{"compound": "alpha-tin monoxide", "system": "B_Sn center, 1 in every 16 substituted", "method": "r2SCAN+D3(BJ)", "DOS near EF (about ±0.4 eV) [states/eV per atom]": 0.100}
{"compound": "NiSiP2", "space_group": "P-4m2, No. 115", "system": "V_Ni^{0} center, periodic cell with 32 atoms", "method": "r2SCAN+rVV10", "DOS near EF (about ±0.4 eV) [states/eV per atom]": 0.398}
{"compound": "thallium nickelate (TlNiO3)", "space_group": "Pnma, No. 62", "system": "(001) facet, slab thickness = 5.2 Å", "method": "HSE", "CBM depth below vacuum [eV]": 5.61}
{"compound": "Ni4Pt2Co", "space_group": "P-1, No. 2", "method": "HSE", "net magnetization [μB/atom]": 0.93}
{"compound": "In3AsSb2", "space_group": "C2/m, No. 12", "system": "P_Sb center (next to 5 In and 1 Sb), 1 in every 8 substituted", "method": "GGA-PBEsol", "DOS near EF (about ±0.4 eV) [states/eV per atom]": 0.355}
{"compound": "Mo3CsS3", "space_group": "P63/m, No. 176", "system": "(0001) facet, slab thickness = 4.4 Å", "method": "GGA-PBEsol", "surface energy [J/m2]": 0.97}
{"compound": "AlTaSi", "system": "(0001)-oriented film, around 11 angstroms thick, outermost aluminum swapped out for germanium", "method": "MS0", "remark": "doubtful: the average over energy may be far from the value at the Fermi level itself, and can even change the other way", "DOS near EF (about ±0.2 eV) [states/eV per atom]": 0.516}
{"compound": "Ti2NiO5", "space_group": "Cmcm, No. 63", "system": "(001) facet, slab thickness = 9.8 Å", "method": "EV93", "CBM depth below vacuum [eV]": 3.28}